Relaxed structures from a DFT study of CHCNH adsorbed on Al/Cu-terminated θ-CuAl2(101)

They can include metastable forms and reference structures, such as a clean host or a free molecule. Learned potentials proposed many of the starting structures, and made any amorphous part.

A slab (Al48C2Cu24H2N), relaxed in rev-vdW-DF2 with the first 30 atoms held:
77
Lattice="12.0884 0 0 -3.0221 11.6434 0 0 0 22.5" pbc="T T F"
Al 3.979 2.763 6
Al 10.023 2.763 6
Al 0.957 6.644 6
Al 7.001 6.644 6
Al -2.065 10.525 6
Al 3.979 10.525 6
Cu 0 1.254 6.348
Cu 6.044 1.254 6.348
Cu 3.022 5.135 6.348
Cu 9.066 5.135 6.348
Cu 0 9.016 6.348
Cu 6.044 9.016 6.348
Al 0.957 3.626 6.696
Al 7.001 3.626 6.696
Al 3.979 7.507 6.696
Al 10.023 7.507 6.696
Al 0.957 11.388 6.696
Al 7.001 11.388 6.696
Al 2.065 1.235 7.896
Al 8.11 1.235 7.896
Al -0.957 5.116 7.896
Al 5.088 5.116 7.896
Al 2.065 8.997 7.896
Al 8.11 8.997 7.896
Cu 3.022 3.607 8.244
Cu 9.066 3.607 8.244
Cu 0 7.488 8.244
Cu 6.044 7.488 8.244
Cu 3.022 11.369 8.244
Cu 9.066 11.369 8.244
Al 5.051 2.077 8.582
Al 11.138 2.103 8.583
Al 2.043 5.953 8.599
Al 8.096 5.96 8.577
Al -1.019 9.833 8.603
Al 5.072 9.846 8.59
Al 7 3.579 9.724
Al 3.97 7.433 9.737
Al 6.985 11.349 9.724
Al 0.973 3.578 9.765
Al 10.016 7.441 9.797
Al 0.964 11.313 9.76
Cu 2.995 2.034 10.139
Cu 9.069 2.057 10.128
Cu 6.013 5.923 10.141
Cu 3.025 9.812 10.143
Cu -0.002 5.946 10.18
Cu 8.992 9.79 10.202
Al 6.959 0.622 10.443
Al 0.952 0.499 10.506
Al 10.102 4.346 10.468
Al 3.983 4.357 10.478
Al 1.015 8.239 10.545
Al 6.95 8.266 10.482
Al 8.08 5.762 11.565
Al -0.991 9.75 11.63
Al 5.013 2.013 11.672
Al 11.09 1.986 11.707
Al 2.041 5.882 11.674
Al 4.828 10.071 11.845
Cu 3.051 0.424 12.025
Cu 9.035 0.532 12.027
Cu 0.049 4.284 12.043
Cu 6.05 4.298 12.025
Cu 9.094 8.098 12.104
Cu 3.15 8.22 12.083
Al 1.687 2.508 12.344
Al 7.715 2.588 12.338
Al 4.686 6.289 12.349
Al 7.93 10.722 12.295
Al -1.378 6.312 12.379
C 6.325 8.618 12.438
Al 1.657 10.283 12.355
C 5.098 8.233 13.056
N 7.473 9.024 13.155
H 5.057 8.324 14.155
H 7.371 8.94 14.175

A slab (Al48C2Cu24H2N), relaxed in rev-vdW-DF2 with the first 30 atoms held:
77
Lattice="12.0884 0 0 -3.0221 11.6434 0 0 0 22.5" pbc="T T F"
Al 3.979 2.763 6
Al 10.023 2.763 6
Al 0.957 6.644 6
Al 7.001 6.644 6
Al -2.065 10.525 6
Al 3.979 10.525 6
Cu 0 1.254 6.348
Cu 6.044 1.254 6.348
Cu 3.022 5.135 6.348
Cu 9.066 5.135 6.348
Cu 0 9.016 6.348
Cu 6.044 9.016 6.348
Al 0.957 3.626 6.696
Al 7.001 3.626 6.696
Al 3.979 7.507 6.696
Al 10.023 7.507 6.696
Al 0.957 11.388 6.696
Al 7.001 11.388 6.696
Al 2.065 1.235 7.896
Al 8.11 1.235 7.896
Al -0.957 5.116 7.896
Al 5.088 5.116 7.896
Al 2.065 8.997 7.896
Al 8.11 8.997 7.896
Cu 3.022 3.607 8.244
Cu 9.066 3.607 8.244
Cu 0 7.488 8.244
Cu 6.044 7.488 8.244
Cu 3.022 11.369 8.244
Cu 9.066 11.369 8.244
Al 5.047 2.081 8.597
Al 11.131 2.081 8.603
Al 2.038 5.953 8.604
Al 8.091 5.963 8.612
Al -0.967 9.842 8.595
Al 5.065 9.849 8.582
Al 3.998 7.46 9.73
Al 0.967 3.582 9.799
Al 6.998 3.554 9.75
Al 10.03 7.455 9.772
Al 0.963 11.327 9.755
Al 7.013 11.314 9.753
Cu 9.029 2.019 10.12
Cu -0.031 5.948 10.146
Cu 6.026 5.924 10.149
Cu 3 9.793 10.139
Cu 9.061 9.793 10.14
Cu 3.004 2.07 10.193
Al 9.91 4.438 10.443
Al 0.997 0.463 10.516
Al 6.988 0.483 10.506
Al 3.94 4.419 10.525
Al 0.962 8.217 10.547
Al 7.027 8.26 10.504
Al 11.073 1.906 11.587
Al 5.056 9.75 11.64
Al 5.05 1.995 11.677
Al 2.005 5.899 11.736
Al 8.081 5.939 11.735
Al -1.009 9.74 11.694
Cu -0.287 4.214 11.906
Cu 3.051 0.398 12.032
Cu 9.062 0.412 12.022
Cu 6.08 4.314 12.024
Cu 3.072 8.2 12.023
Cu 9.089 8.203 12.057
Al 7.717 2.517 12.333
Al 4.726 6.44 12.319
Al 1.684 10.278 12.336
Al 7.716 10.296 12.344
Al 1.837 2.563 12.381
Al -1.079 6.743 12.431
C 1.082 4.946 13.279
C -0.139 5.497 13.688
N 1.756 3.826 13.791
H -0.615 5.131 14.614
H 1.443 3.531 14.727

A slab (Al48C2Cu24H2N), relaxed in rev-vdW-DF2 with the first 30 atoms held:
77
Lattice="12.0884 0 0 -3.0221 11.6434 0 0 0 22.5" pbc="T T F"
Al 3.979 2.763 6
Al 10.023 2.763 6
Al 0.957 6.644 6
Al 7.001 6.644 6
Al -2.065 10.525 6
Al 3.979 10.525 6
Cu 0 1.254 6.348
Cu 6.044 1.254 6.348
Cu 3.022 5.135 6.348
Cu 9.066 5.135 6.348
Cu 0 9.016 6.348
Cu 6.044 9.016 6.348
Al 0.957 3.626 6.696
Al 7.001 3.626 6.696
Al 3.979 7.507 6.696
Al 10.023 7.507 6.696
Al 0.957 11.388 6.696
Al 7.001 11.388 6.696
Al 2.065 1.235 7.896
Al 8.11 1.235 7.896
Al -0.957 5.116 7.896
Al 5.088 5.116 7.896
Al 2.065 8.997 7.896
Al 8.11 8.997 7.896
Cu 3.022 3.607 8.244
Cu 9.066 3.607 8.244
Cu 0 7.488 8.244
Cu 6.044 7.488 8.244
Cu 3.022 11.369 8.244
Cu 9.066 11.369 8.244
Al 5.079 2.076 8.604
Al 11.104 2.089 8.57
Al 2.029 5.949 8.577
Al 8.086 5.97 8.597
Al -0.979 9.843 8.606
Al 5.05 9.839 8.601
Al 0.952 3.555 9.744
Al 7.017 3.565 9.745
Al 4.001 7.447 9.698
Al 7.015 11.338 9.724
Al 10.023 7.446 9.76
Al 0.95 11.323 9.762
Cu 9.046 2.028 10.127
Cu 3.025 2.053 10.14
Cu -0.07 5.895 10.11
Cu 6.032 5.917 10.132
Cu 2.982 9.801 10.194
Cu 9.048 9.8 10.153
Al 1.001 0.494 10.507
Al 7.002 0.472 10.525
Al 9.98 4.367 10.512
Al 0.935 8.246 10.521
Al 6.956 8.299 10.527
Al 4.015 4.408 10.556
Al 11.097 1.973 11.64
Al 1.922 5.69 11.604
Al 5.035 2.033 11.694
Al 8.081 5.889 11.716
Al -0.919 9.812 11.686
Al 5.054 9.835 11.732
Cu 2.947 7.875 11.882
Cu 9.12 0.454 12.013
Cu -0.073 4.269 12.032
Cu 6.113 4.299 12.03
Cu 9.105 8.212 12.036
Cu 3.041 0.471 12.058
Al 7.754 2.529 12.337
Al 1.677 2.572 12.337
Al -1.332 6.421 12.335
Al 7.809 10.392 12.324
Al 5.326 6.651 12.406
Al 2.087 10.893 12.394
C 3.973 9.093 13.262
C 4.209 7.752 13.62
N 2.984 9.935 13.754
H 3.687 7.31 14.485
H 2.513 9.616 14.611

A slab (Al48C2Cu24H2N), relaxed in rev-vdW-DF2 with the first 30 atoms held:
77
Lattice="12.0884 0 0 -3.0221 11.6434 0 0 0 22.5" pbc="T T F"
Al 3.979 2.763 6
Al 10.023 2.763 6
Al 0.957 6.644 6
Al 7.001 6.644 6
Al -2.065 10.525 6
Al 3.979 10.525 6
Cu 0 1.254 6.348
Cu 6.044 1.254 6.348
Cu 3.022 5.135 6.348
Cu 9.066 5.135 6.348
Cu 0 9.016 6.348
Cu 6.044 9.016 6.348
Al 0.957 3.626 6.696
Al 7.001 3.626 6.696
Al 3.979 7.507 6.696
Al 10.023 7.507 6.696
Al 0.957 11.388 6.696
Al 7.001 11.388 6.696
Al 2.065 1.235 7.896
Al 8.11 1.235 7.896
Al -0.957 5.116 7.896
Al 5.088 5.116 7.896
Al 2.065 8.997 7.896
Al 8.11 8.997 7.896
Cu 3.022 3.607 8.244
Cu 9.066 3.607 8.244
Cu 0 7.488 8.244
Cu 6.044 7.488 8.244
Cu 3.022 11.369 8.244
Cu 9.066 11.369 8.244
Al 5.055 2.086 8.585
Al 11.132 2.089 8.6
Al 8.099 5.946 8.575
Al 2.082 5.977 8.643
Al -0.974 9.848 8.597
Al 5.064 9.834 8.586
Al 7 3.572 9.74
Al 0.97 3.585 9.76
Al 4.028 7.479 9.823
Al 10.018 7.466 9.787
Al 0.972 11.342 9.767
Al 6.963 11.313 9.76
Cu 9.056 2.062 10.109
Cu 9.046 9.83 10.149
Cu 2.997 2.049 10.151
Cu -0.023 5.936 10.17
Cu 6.022 5.937 10.169
Cu 3.031 9.825 10.175
Al 7.129 8.194 10.402
Al 0.951 0.529 10.506
Al 6.981 0.549 10.499
Al 3.955 4.406 10.521
Al 10.07 4.357 10.48
Al 0.937 8.264 10.5
Al 8.082 5.792 11.592
Al -1.014 9.769 11.649
Al 5.019 2.009 11.67
Al 11.056 2.018 11.733
Al 2.036 5.885 11.717
Al 5.09 9.822 11.76
Cu 3.03 0.437 12.04
Cu 9.027 0.508 11.985
Cu 0.02 4.307 12.046
Cu 6.022 4.311 12.011
Cu 2.967 8.2 12.002
Cu 9.021 8.193 12.09
Al 7.688 2.569 12.336
Al 8.071 10.845 12.289
Al 1.706 2.57 12.353
Al -1.397 6.39 12.353
Al 4.757 6.508 12.399
Al 1.638 10.286 12.361
C 6.435 8.672 12.97
C 7.667 9.24 13.383
N 5.844 7.595 13.534
H 6.378 7.185 14.315
H 8.009 9.007 14.403
